Calculated properties

trigonal TiSi2TaC4 (No. 156), vanadium dopant on a Ti site, 1-in-4 replacement by r2SCAN (remark: doubtful: it includes the strain energy of another functional's geometry) => substitution energy 0.7 eV
rhombohedral Mg2SSe (11-20) (No. 160), film thickness 4.1 Å by PBE => CBM depth below vacuum 3.3 eV